Simulation summary

According to EAM (force field), ZrTi (P-3m1) has an average volume per atom of 20.6 Å³/atom.
According to LDA, AgCu₂Sn (Pmm2) (remark: doubtful) has a mean density of states in a window of roughly ±0.2 eV centred on EF of 0.276 states/eV per atom.
According to PBE+D3(BJ), LaTaCl8 (P2) (remark: doubtful) has an electron band mass of 2.94 mₑ.
According to MACE-MPA-0 (machine-learned potential), Co₂NiCu (P-6m2) has an elastic constant C44 of 62.53 GPa, a Poisson's ratio (Hill) of 0.315, a longitudinal wave speed cL in a polycrystal of 5.733 km/s, a transverse acoustic velocity vT in polycrystalline form of 2.981 km/s and a θD^el of 444.4 K.